Simulation summary

Crystal, Symmetry, Case, Functional, εzz (z normal to the (0001) plane) [%]
ZrSnPtS6, P3m1, -0.5% biaxial strain in the (0001) plane, HSE06+D3, 0.436